## HfO2 on Si(110) with an interfacial SiO2 layer, Hf atom (bonded to 6 O at 1.98 to 2.28 Å; 3.4 Å from the defect's centre; 3.6 Å into the amorphous HfO2 from the SiO2/HfO2 interface nearest the channel's lower face) at an O vacancy (charge +2; 4.8 Å into the amorphous HfO2 from the SiO2/HfO2 interface nearest the channel's upper face) in a stack
PBEsol ΔSCF on HSE06 geometries results
remark: atoms' shifts narrowly missed their lab check; one small model of the interface; includes a wider rearrangement of the stack; a final state kept from drawing electrons into an empty level; the frozen core made Hf's shifts 21% too large in test molecules
EB − ⟨EB⟩ for Hf 4f (average taken inside the amorphous HfO2 without the defect): 0.72 eV
initial-state term of the Hf 4f XPS chemical shift, measured from the mean peak position within the amorphous HfO2 layer of the model without the defect: 0.79 eV
Hf 4f final-state shift, referenced to the mean peak position in the interior of the pristine amorphous HfO2: -0.07 eV

## orthorhombic Hf0.5Zr0.5O2(100) slab supported on non-crystalline SiO2, Hf atom (bonded to 7 O at 1.98 to 2.68 Å and 1 H at 2.04 Å; bonded to the added H; 0.8 Å into the orthorhombic Hf0.5Zr0.5O2 from the interface) at an O vacancy with added H (charge +1; 0.8 Å into the orthorhombic Hf0.5Zr0.5O2 from the interface) in a stack
r²SCAN ΔSCF on HSE06 geometries results
remark: atoms' shifts narrowly missed their lab check; one small model of the interface; the alloy is an ordered stand-in; the frozen core made Hf's shifts 21% too large in test molecules
Hf 4f CLS vs. the same atom with the defect absent: 0.42 eV